Calculated properties

[RPBE on r2SCAN geometries] NbN (space group P-6m2), dissolved Al, rich limits set by the pure elements or spontaneous vacancies, ignoring other compounds (remark: not checked against measurements): Nb-rich equilibrium activation enthalpy of interstitial diffusion, with its most stable site as the zero of energy = 7.83 eV, N-rich equilibrium activation enthalpy of interstitial diffusion, with its most stable site as the zero of energy = 9.74 eV
[RPBE ΔSCF on r2SCAN+rVV10 geometries] bare Ru(0001), C atom (bonded to 2 H and 2 C) of intact adsorbed (2,4-dimethylpentadienyl)(ethylcyclopentadienyl)ruthenium, coverage 0.99 per nm² (remark: its lab check passed, but had no case like this; partly dissociated, with a bond stretched by over 18%; the hole is probably overscreened in this small cell; a charge-transfer final state, so the main line may lie higher): C 1s BE (vs. E_F, one-point calibration to experiment) = 285.38 eV
[scalar-relativistic r2SCAN] an isolated pair of neutral Zn and Cd atoms, lowest electronic state found, relative to the separate atoms (remark: not checked against measurements; the basis may hold a barely bound electron too tightly): potential energy of interaction with the atoms 0.3 Å apart = 8968.0 eV
[r2SCAN on PBEsol geometries] cobalt silicide (CoSi2) (space group #225), randomly placed Si vacancies, 12.1 defects per 100 lattice sites, i.e. 18% of the Si sublattice (remark: the lattice partly rebuilt itself on relaxing; a cell changed shape, which a film might not allow; not fully relaxed): density of states at the Fermi level = 0.34 states/(eV atom)